formula & symmetry & case & functional & formation energy [eV/atom] \\
\hline
LiCoIrSi & R-3m & 2 + 2 superlattice & r2SCAN & -0.51 \\